[PBEsol on HSE06 geometries] α-Al2O3 (R-3c), F on O's site next to N on O's site, charge +1, spin 1/2, about C1 symmetry, nucleus: Al with 5 O at 1.82 to 2.03 Å and 1 N at 2.10 Å, 2.1 Å from the atom with the most spin (remark: the isotropic part lacks core polarization): isotropic ²⁷Al HFCC = 9.57 MHz, b(²⁷Al) = (A∥ − A_iso)/2 = 4.08 MHz
[PBEsol on HSE06 geometries] w-AlN, Ru replacing Al, charge -2, spin 3/2, about C3v symmetry, nucleus: Al with 4 N at 1.88 to 1.89 Å, 5.23 Å from the atom with the most spin (remark: the isotropic part lacks core polarization): isotropic ²⁷Al HFCC = 2.76 MHz, b(²⁷Al) = (A∥ − A_iso)/2 = 0.28 MHz